Simulation summary

1. MnPd15Sb4 in P4/mmm, no. 123, 121Sb Mössbauer spectrum: r²SCAN ⟨δ⟩ relative to InSb 0.51 mm/s
2. La3ScSb5 in P6_3/mcm, no. 193, 121Sb Mössbauer spectrum: r2SCAN+rVV10 ⟨δ⟩ relative to InSb 0.25 mm/s
3. Hf3PdSb7 in Pnma, 121Sb Mössbauer spectrum: r²SCAN ⟨δ⟩ relative to InSb -0.18 mm/s
4. Pd3InSb8 in R-3, no. 148, 121Sb Mössbauer spectrum: r2SCAN+rVV10 ⟨δ⟩ relative to InSb -1.36 mm/s
5. SnBi3Sb4 in Amm2, no. 38, 121Sb Mössbauer spectrum: r2SCAN+rVV10 ⟨δ⟩ relative to InSb -1.87 mm/s
6. Sb4PTe7 in P-3m1, 121Sb Mössbauer spectrum: r2SCAN+rVV10 ⟨δ⟩ relative to InSb -5.60 mm/s
7. Rb2TlSb2 in C2/m, 121Sb Mössbauer spectrum: r2SCAN+rVV10 ⟨δ⟩ relative to InSb -0.67 mm/s
8. LaRuSb3 in Pbcm, no. 57, 121Sb Mössbauer spectrum: r2SCAN+rVV10 ⟨δ⟩ relative to InSb -0.05 mm/s